Formula	Symmetry	Case	Functional	Remark	Result
rhombohedral LaY$_3$O$_6$	R3	strontium atom occupying a lanthanum lattice site, 1 out of 4	r²SCAN	-	cell parameter a 5.894 Å; cell length c 15.19 Å; average distance from the impurity site to the 6 nearest atoms 2.545 Å; change in average atomic volume 0.172 %
SnSiGe2	Pmc21	(010) surface, 21.3 Å film, hydrogen-capped	vdW-DF2	-	ionization potential 4.42 eV
trigonal ScIn$_5$N$_6$	P3m1	neutral indium monovacancy (site 4 of 5), simulation box of 36 atoms	r²SCAN	-	average outward breathing displacement of the defect's nearest neighbours 0.271 Å; maximum host-atom displacement Δr$_{max}$ 0.277 Å
(111) cubic Co$_6$BSn$_2$ surface	Fm$\bar{3}$m	17.2 Å thick film	HSE	doubtful	work function φ 4.21 eV
(100) tetragonal ZrIn$_2$Al surface	I4/mmm	10.3 Å thick film	GGA-PBEsol	doubtful	electronic density of states near the Fermi level (within about 0.2 eV) 0.615 states/eV per atom
monoclinic Hf$_2$ZrS$_2$Se$_4$	C2/m	2D sheet, number of layers: 1	HSE06+D3	-	ionization potential 6.31 eV
monoclinic disodium cyanamide (Na$_2$CN$_2$)	C2/m	(010) surface, 14.8 Å thick film	HSE	-	γ$_{surf}$ 0.29 J/m^2
(100) tetragonal Ba$_3$LaO$_4$ surface	I4/mmm	10.7 Å thick film	SevenNet-l3i5 (machine-learned potential)	-	γ$_{surf}$ 0.00 J/m^2
(001) monoclinic NiAu$_2$ surface	C2/m	13.4 Å thick film	GGA-PBEsol	-	average nearest-neighbor distance 2.554 Å; extent of the slab's atomic coordinates along the surface normal 11.95 Å; minimum nearest-neighbour distance 2.436 Å
BaRuIrAs2	I-4m2	-	HSE	doubtful: it includes the strain energy of another functional's geometry	formation energy -0.86 eV per atom
(11$\bar{2}$0) rhombohedral ordered Mg$_{0.2}$Hg$_{0.6}$Zn$_{0.2}$Te surface	R3m	4.5 Å thick film	WC	-	theoretical bandgap energy 2.02 eV
monoclinic Pt$_7$PdGe$_3$Si$_5$	Pm	neutral silicon monovacancy (site 3 of 5), pure-element reservoirs, 32-atom supercell	PET-OMAD-S (machine-learned potential)	-	energy of formation 1.67 eV
trigonal In$_2$Bi$_2$Se$_5$	P$\bar{3}$m1	neutral antisite indium on the selenium sublattice (next to 3 Bi and 3 In), simulation box of 36 atoms	HSE06+D3(BJ)	-	theoretical electronic gap between occupied and empty levels 0.000 eV
hexagonal CoMg$_7$Zn	P$\bar{6}$	-	r²SCAN	-	ρ 2.829 g/cm^3; average nearest-neighbor distance 2.741 Å; cell parameter a 7.939 Å; cell length c 3.167 Å; average distance d$_{avg}$ from Zn to the 11 nearest atoms 2.951 Å; average distance d$_{avg}$ from Mg to the 11 nearest atoms 3.030 Å
Ta5W4	I4/mmm	-	PET-OMAD-S (machine-learned potential)	-	incompressibility 220 GPa
RbK2SnSb3(010) surface	Cm, no. 8	t_film = 4.3 Å	HSE	-	ionization potential 3.28 eV
rhombohedral Mg$_2$AgO$_6$I	R3	neutral silver monovacancy, simulation box of 40 atoms	r²SCAN	-	theoretical electronic gap between occupied and empty levels 0.000 eV
cubic V$_2$MoMn	F$\bar{4}$3m	-	SevenNet-0 (machine-learned potential)	-	minimum optical phonon frequency ω$_{min}$ at the Γ point (imaginary modes negative) 149.5 cm^-1
PtAg	-	thin (10$\bar{1}$1)-oriented layer, ~9 Å slab cut parallel to {20-21} of the hexagonal parent structure, with Zn occupying the outermost Ag sites	HSE	-	electronic density of states near the Fermi level (within about 0.2 eV) 0.466 states/eV per atom
orthorhombic BaCu$_2$O$_3$	Cmmm	neutral native copper interstitial, simulation box of 36 atoms	HISS	-	electronic density of states near the Fermi level (within about 0.4 eV) 0.236 states/eV per atom
(001) tetragonal Co$_3$PtNi$_2$ surface	I4$_1$/amd	15.8 Å thick film	SOGGA	-	magnetization M 1.17 μB/atom
C54 titanium disilicide	-	potassium atom occupying a titanium lattice site, doped with 6.25% potassium	HISS	-	electronic density of states near the Fermi level (within about 0.4 eV) 0.256 states/eV per atom
rhombohedral SrLa$_2$SnO$_6$	R3	cerium atom occupying a lanthanum lattice site (site 2 of 2), 1 out of 8	GGA-PBEsol	-	cell parameter a 5.980 Å; cell length c 15.04 Å; average distance from the impurity site to the 6 nearest atoms 2.406 Å; change in average atomic volume -0.116 %
Ta2WCN2	P3m1	neutral N vacancy (next to 6 Ta), 24-atom cell	GGA-PBEsol	-	electronic density of states near the Fermi level (within about 0.4 eV) 0.254 states/eV per atom